First-principles data

Rb$_3$Pb$_2$SnCl$_9$ (P$\bar{3}$m1, no. 164) / r2SCAN shifted to the HSE06 gap with spin–orbit coupling / ordinary refractive index at 589 nm: 2.20 / n (E ∥ c, λ = 589 nm): 2.22
SrLaAgS$_3$ (P2$_1$/m, no. 11) / r2SCAN+rVV10 shifted to the HSE06 gap / n (E ∥ c, λ = 589 nm): 2.60 / refractive index along the b axis at 589 nm: 2.61 / refractive index along a* (λ = 589 nm): 2.70
K$_3$AgSe$_2$ (R$\bar{3}$c, no. 167) / r2SCAN+rVV10 shifted to the HSE06 gap / ordinary refractive index at 589 nm: 1.93 / n (E ∥ c, λ = 589 nm): 2.23
PbCu(CO$_3$)$_2$ (P$\bar{1}$, no. 2) / r2SCAN shifted to the HSE06 gap / n (λ = 589 nm, E at 42° to c): 1.74 / 589 nm refractive index along an indicatrix axis inclined at 23° to b: 1.97 / RI at 589 nm (almost normal to the bc plane): 2.03
Ir2Sb2ScTa (Pmn21, No. 31) / r2SCAN shifted to the HSE06 gap / refractive index n along [100] at λ = 589 nm: 4.44 / refractive index along the b axis at 589 nm: 4.45 / n (E ∥ c, λ = 589 nm): 4.45
ZnFeO(BO3) (Pmc21) / r2SCAN+U shifted to the HSE06 gap / refractive index n along [100] at λ = 589 nm: 2.02 / refractive index along the b axis at 589 nm: 2.13 / n (E ∥ c, λ = 589 nm): 2.04
Mg$_2$HgS$_3$ (Fdd2, no. 43) / r2SCAN shifted to the HSE06 gap / refractive index n along [100] at λ = 589 nm: 2.35 / refractive index along the b axis at 589 nm: 2.33 / n (E ∥ c, λ = 589 nm): 2.32
BaTcO$_4$I (C2/m, no. 12) / r2SCAN+rVV10 shifted to the HSE06 gap / n (λ = 589 nm, E at 18° to c): 2.09 / refractive index at 589 nm for light polarized at 28° to a: 2.42 / refractive index along the b axis at 589 nm: 2.73